Simulation summary

| Compound | Case | Theory | Remark | ¹⁷O NMR quadrupolar coupling parameter C_Q [MHz] |
|---|---|---|---|---|
| a-InGaZnO₄ (cooling rate 3 K/ps) | O atom (bonded to 3 In and 1 Ga; 3.44 Å from the defect) at an O vacancy holding one H (charge -1; as H on metal; the missing O was bonded to 2 In and 1 Zn; nearest metals In at 1.8 Å, In at 1.8 Å, Zn at 2.0 Å, Ga at 3.0 Å and Ga at 3.4 Å) | HSE06 on r2SCAN geometries | such values missed their lab check; a learned potential made the glass; metals trap two of the electrons, and in HSE06 such forms are almost never as stable as charge +1 | -1.85 |